formula  symmetry  method  reflectance at a wavelength of 450 nm [%]  reflectance at a wavelength of 550 nm [%]  reflectance at a wavelength of 633 nm [%]  reflectance at a wavelength of 650 nm [%]
CaLaGaAl  F-43m  r²SCAN  71  67  61  60
PrNi2In  Pmma  r²SCAN  54  55  54  55
Ca3Mg2Rh  C2/c  r²SCAN  57  59  59  60
CuGa  C2/m  r²SCAN  68  66  69  69